Simulation summary

[rev-vdW-DF2] Al-terminated Al3Ti(110) with one Ti atom 4.0 Å below the surface replaced by Sn, off-site relaxation of Sn: height of Sn above the clean surface's top atoms = -3.12 Å, displacement of Sn from the lattice site = 0.91 Å, distance from Sn to the nearest Al = 2.79 Å, distance from Sn to the nearest Ti = 3.28 Å, Bader charge of Sn = -1.04 e, largest displacement of a host atom = 0.83 Å
[rev-vdW-DF2] Si-terminated NbSi2(10-12) with one Nb atom 4.1 Å below the surface replaced by Sn: height of Sn above the clean surface's top atoms = -4.07 Å, displacement of Sn from the lattice site = 0.08 Å, distance from Sn to the nearest Si = 2.75 Å, distance from Sn to the nearest Nb = 3.01 Å, Bader charge of Sn = 0.25 e, largest displacement of a host atom = 0.32 Å
[rev-vdW-DF2] one tin atom replacing aluminum in the uppermost plane of the aluminum-terminated (001) face of theta-CuAl2: height of Sn above the clean surface's top atoms = 0.71 Å, displacement of Sn from the lattice site = 0.78 Å, distance from Sn to the nearest Cu = 2.76 Å, distance from Sn to the nearest Al = 2.94 Å, Bader charge of Sn = -0.04 e, largest displacement of a host atom = 0.14 Å
[rev-vdW-DF2] tin incorporated at one lattice site of the silicon plane that terminates the (112) surface of tetragonal MoSi2: height of Sn above the clean surface's top atoms = 0.70 Å, displacement of Sn from the lattice site = 0.73 Å, distance from Sn to the nearest Si = 2.85 Å, distance from Sn to the nearest Mo = 2.89 Å, Bader charge of Sn = 0.29 e, largest displacement of a host atom = 0.14 Å
[rev-vdW-DF2] Sn_Mo in the outermost atomic layer of Mo(110): height of Sn above the clean surface's top atoms = 0.56 Å, displacement of Sn from the lattice site = 0.56 Å, distance from Sn to the nearest Mo = 2.88 Å, Bader charge of Sn = -0.23 e, largest displacement of a host atom = 0.11 Å
[rev-vdW-DF2] substitutional Sn at the Al site 5.5 Å below the Al-terminated γ-TiAl(110) surface, hkl relative to the axes of the 4-atom unit cell: height of Sn above the clean surface's top atoms = -5.51 Å, displacement of Sn from the lattice site = 0.03 Å, distance from Sn to the nearest Al = 2.84 Å, distance from Sn to the nearest Ti = 2.88 Å, Bader charge of Sn = -1.46 e, largest displacement of a host atom = 0.10 Å
[rev-vdW-DF2] Sn in place of one Si atom in the top plane of the Co/Si-terminated CoSi(100) surface: height of Sn above the clean surface's top atoms = 0.65 Å, displacement of Sn from the lattice site = 0.65 Å, distance from Sn to the nearest Co = 2.53 Å, distance from Sn to the nearest Si = 2.92 Å, Bader charge of Sn = 0.34 e, largest displacement of a host atom = 0.11 Å
[rev-vdW-DF2] substitutional Sn at a lattice site 4.6 Å below the stepped Ir(211) surface: height of Sn above the clean surface's top atoms = -4.57 Å, displacement of Sn from the lattice site = 0.03 Å, distance from Sn to the nearest Ir = 2.76 Å, Bader charge of Sn = 1.04 e, largest displacement of a host atom = 0.08 Å
[rev-vdW-DF2] substitutional Sn at a site 4.0 Å below the Rh(110) surface: height of Sn above the clean surface's top atoms = -3.87 Å, displacement of Sn from the lattice site = 0.08 Å, distance from Sn to the nearest Rh = 2.72 Å, Bader charge of Sn = 0.87 e, largest displacement of a host atom = 0.10 Å
[rev-vdW-DF2] Sn in place of one Ni atom 3.8 Å below the Si-terminated NiSi2(111) surface (remark: metastable, as a structure with a displaced host atom lies over 1 eV lower): height of Sn above the clean surface's top atoms = -3.53 Å, displacement of Sn from the lattice site = 0.28 Å, distance from Sn to the nearest Si = 2.63 Å, Bader charge of Sn = 0.09 e, largest displacement of a host atom = 0.70 Å
[rev-vdW-DF2] Sn-substituted PtSi(011) (Si-terminated, one Si → Sn, site depth 1.9 Å), indexed with b < a < c (remark: metastable, as the impurity lies lower away from the site): height of Sn above the clean surface's top atoms = -1.91 Å, displacement of Sn from the lattice site = 0.07 Å, distance from Sn to the nearest Pt = 2.61 Å, distance from Sn to the nearest Si = 2.93 Å, Bader charge of Sn = 0.82 e, largest displacement of a host atom = 0.22 Å
[rev-vdW-DF2] Al-terminated RuAl(100) with one Ru atom 1.3 Å below the surface replaced by Sn (remark: metastable, as the impurity lies lower away from the site): height of Sn above the clean surface's top atoms = -1.40 Å, displacement of Sn from the lattice site = 0.14 Å, distance from Sn to the nearest Al = 2.74 Å, distance from Sn to the nearest Ru = 2.79 Å, Bader charge of Sn = -0.46 e, largest displacement of a host atom = 0.35 Å
[rev-vdW-DF2] one tin atom incorporated on the aluminum sublattice of RhAl at 2.2 Å below the Al/Rh-terminated (110) face: height of Sn above the clean surface's top atoms = -2.13 Å, displacement of Sn from the lattice site = 0.05 Å, distance from Sn to the nearest Rh = 2.57 Å, distance from Sn to the nearest Al = 3.03 Å, Bader charge of Sn = 0.72 e, largest displacement of a host atom = 0.14 Å
[rev-vdW-DF2] Sn in place of one Ru atom 2.1 Å below the Ru(0001) surface: height of Sn above the clean surface's top atoms = -2.04 Å, displacement of Sn from the lattice site = 0.02 Å, distance from Sn to the nearest Ru = 2.68 Å, Bader charge of Sn = 0.68 e, largest displacement of a host atom = 0.11 Å
[rev-vdW-DF2] Sn_Si defect 3.1 Å beneath the Ni-terminated (100) surface of δ-Ni2Si, indexed with b < a < c: height of Sn above the clean surface's top atoms = -3.04 Å, displacement of Sn from the lattice site = 0.05 Å, distance from Sn to the nearest Ni = 2.45 Å, Bader charge of Sn = 0.50 e, largest displacement of a host atom = 0.25 Å
[rev-vdW-DF2] substitutional Sn at a site 4.6 Å below the Nb(110) surface: height of Sn above the clean surface's top atoms = -4.54 Å, displacement of Sn from the lattice site = 0.04 Å, distance from Sn to the nearest Nb = 2.92 Å, Bader charge of Sn = -0.73 e, largest displacement of a host atom = 0.12 Å
[rev-vdW-DF2] Sn in place of one Ru atom 2.2 Å below the Ru/Si-terminated CsCl-type RuSi(110) surface (remark: metastable, as a structure with a displaced host atom lies over 1 eV lower): height of Sn above the clean surface's top atoms = -1.97 Å, displacement of Sn from the lattice site = 0.23 Å, distance from Sn to the nearest Ru = 2.68 Å, distance from Sn to the nearest Si = 2.69 Å, Bader charge of Sn = 0.49 e, largest displacement of a host atom = 0.55 Å
[rev-vdW-DF2] Sn_Al in IrAl(110) (top surface layer, Al/Ir-terminated): height of Sn above the clean surface's top atoms = 0.55 Å, displacement of Sn from the lattice site = 0.55 Å, distance from Sn to the nearest Ir = 2.74 Å, distance from Sn to the nearest Al = 3.10 Å, Bader charge of Sn = 0.57 e, largest displacement of a host atom = 0.07 Å
[rev-vdW-DF2] one tin atom incorporated on the aluminum sublattice of CoAl at 2.1 Å below the Al/Co-terminated (110) face: height of Sn above the clean surface's top atoms = -2.05 Å, displacement of Sn from the lattice site = 0.07 Å, distance from Sn to the nearest Co = 2.46 Å, distance from Sn to the nearest Al = 2.88 Å, Bader charge of Sn = 0.21 e, largest displacement of a host atom = 0.13 Å
[rev-vdW-DF2] one tin atom incorporated on the nickel sublattice of NiSi at 0.1 Å below the Ni/Si-terminated (010) face, c > a > b cell setting, Sn does not stay on the site when relaxed (remark: metastable, as a structure with a displaced host atom lies lower): height of Sn above the clean surface's top atoms = 1.07 Å, displacement of Sn from the lattice site = 1.29 Å, distance from Sn to the nearest Ni = 2.63 Å, distance from Sn to the nearest Si = 2.84 Å, Bader charge of Sn = 0.36 e, largest displacement of a host atom = 1.00 Å